Simulation summary

Compound  Space group  Method  Mean electronic relative permittivity  Long-wavelength refractive index (mean over directions)
CuAgB2S2Se2  C2  SG4  9.159  3.026